DFT results

| Crystal | Symmetry | Case | Method | Remark | Additional thermal resistivity at 300 K [m K/kW] |
|---|---|---|---|---|---|
| β-silicon nitride | P63/m | Ca on the Si site (Ca_Si), charge state -2, free-carrier scattering neglected, defect concentration 1 × 10²⁰ cm⁻³, directionally averaged | r²SCAN + T-matrix and Boltzmann transport | this method missed its lab check on dopants that give free carriers; the defect's scattering is probably a little low; this method makes the pure crystal's conductivity far too high | 13 |